DFT results

## the reaction CH3CH* → CH2CH* + H* on Mo(321)
harmonic transition-state theory on RPBE//rev-vdW-DF2 results
log10(kf/s⁻¹) at 200 °C: 13.0
log10(kf/s⁻¹) at 300 °C: 13.1
log10(kf/s⁻¹) at 400 °C: 13.1
log10(k_rev/s⁻¹) at 300 °C, per site at unit coverages: 7.2

## reaction Ru(CH2CHCHCH2)(PhEt)* + O* → Ru(CH2CHCCH2)(PhEt)* + OH* on Ru(10-15), PhEt: ethylbenzene
harmonic transition-state theory on optB88-vdW//rev-vdW-DF2 results
remark: the same calculation in rev-vdW-DF2 missed its lab check on barriers
common logarithm of the rate constant of the forward reaction in s⁻¹ per site, at 200 °C and unit coverages: -10.1
common logarithm of the rate constant of the forward reaction in s⁻¹ per site, at 300 °C and unit coverages: -6.1
common logarithm of the rate constant of the forward reaction in s⁻¹ per site, at 400 °C and unit coverages: -3.4
log10(k_rev/s⁻¹) at 300 °C, per site at unit coverages: -13.1